Calculations on SbBN2 (11-20) (space group R3m) (5.8 Å thin film) with PBEsol (remark: doubtful: the cells may differ in a second way, such as a distortion that only some of them made, so their differences needn't come from the stated change) yield a surface energy of -1.5 J/m². Calculations on α-gallium oxide (0001) (9.0 Å thin film) with LDA (remark: doubtful: it includes the strain energy of another functional's geometry) yield a surface energy of 1.9 J/m². Calculations on TaW5 (100) (space group P2/m) (10.9 Å thin film) with optB88-vdW (remark: doubtful: it includes the strain energy of another functional's geometry) yield a surface energy of 3.9 J/m². Calculations on the (010) surface of FeB-type HfSi (space group Pnma) (9.4 Å film) with PET-OMAD-S (machine-learned potential) yield a surface energy of 2.0 J/m². With PBE, we obtain for In3PSb2 (010) (space group Imm2) (20.1 Å thin film) (remark: doubtful: it includes the strain energy of another functional's geometry) a surface energy of 0.4 J/m². Calculations on Fe6Co5Ni (010) (space group Cmmm) (11.9 Å thin film) with PET-OMat-S (machine-learned potential) yield a surface energy of 2.3 J/m². Calculations on the (100) surface of W3GeSi5 (space group Fmm2) (4.6 Å film) with r2SCAN+SOC (remark: doubtful: it includes the strain energy of another functional's geometry) yield a surface energy of 2.2 J/m². Calculations on NaCl-type lanthanum monoselenide (110) (10.6 Å thin film) with LDA yield a surface energy of 1.1 J/m². With MACE-MPA-0 (machine-learned potential), we obtain for the (100) surface of Sr2MgWO6 (space group I4/m) (8.3 Å film) a surface energy of 1.3 J/m². Calculations on Zr2TiN3 (10-10) (space group P-3m1) (5.5 Å thin film) with MACE-MPA-0 (machine-learned potential) yield a surface energy of 2.4 J/m². Calculations on the (010) surface of TiO2-II (space group Pbcn) (11.0 Å film) with SevenNet-l3i5 (machine-learned potential) yield a surface energy of 0.8 J/m². When TiO2 (rutile, P42/mnm) is measured, the mean surface energy is 2.2 J/m² (calorimetry). Calculations on Mo3Ag2 (100) (space group C2/m) (6.8 Å thin film) with r2SCAN+SOC (remark: doubtful: it includes the strain energy of another functional's geometry) yield a surface energy of 2.9 J/m². Calculations on GeSb2Se4 (11-20) (space group R-3m) (7.7 Å thin film) with r2SCAN (remark: doubtful: it includes the strain energy of another functional's geometry) yield a surface energy of -0.4 J/m². With LDA, we obtain for cesium hexafluoroantimonate (11-20) (space group R-3) (3.8 Å thin film) a surface energy of 0.2 J/m². With PBEsol, we obtain for beta-tin nitride (0001) (space group P63/m) (6.9 Å thin film) a surface energy of 1.7 J/m². With MACE-MPA-0 (machine-learned potential), we obtain for BaCr2As2 (101) (space group I4/mmm) (11.5 Å thin film) (remark: not the ground state) a surface energy of 0.9 J/m².